First-principles data

[optB86b-vdW on r2SCAN geometries] NbAl3 (space group I4/mmm), Na on Nb's site (remark: not checked against measurements): solution energy (against bulk Na and bulk Nb) = 2.99 eV
[PBEsol] otherwise H-covered Si(111), band of the Si-H stretch of SiH bonded to two Cl and Si (one mode per cell) at the reacting site after the step SiHCl3(g) → SiHCl2* + Cl* (at two neighbouring top atoms (bare Si and bare Si)), 1.2 nm² cell (remark: the product may have lower forms): mean length of the stretching bonds = 1.495 Å